Computed values

We ran PET-OMAD-S (machine-learned potential) on Ti3Al3C5 (space group P63/mmc, No. 194) and found that its formation energy is -0.5 eV/atom. We ran DFT-PBE on theta-TaN (space group P-6m2) (-1.2% biaxial strain in the (0001) plane) and found that its lowest optical phonon at the zone centre (negative if imaginary) is 525.9 cm⁻¹. We ran DFT-PBEsol on H2ZnSiO4 (space group Pm, No. 6) and found that its density is 4.507 g/cm³, its mean distance to the nearest neighbour is 1.355 Å, its lattice constant a is 4.325 Å, its lattice constant b is 2.813 Å, its lattice constant c is 4.841 Å and its β of the conventional cell is 94.00 °. When ordered Al0.8In0.2N (space group R-3m, No. 166) is calculated with DFT-PBEsol, the shear modulus (Hill average) is 177.9 GPa, the Young's modulus (Hill average) is 428.5 GPa, the elastic constant C11 is 514.0 GPa, the elastic constant C12 is 127.9 GPa and the elastic constant C13 is 76.36 GPa.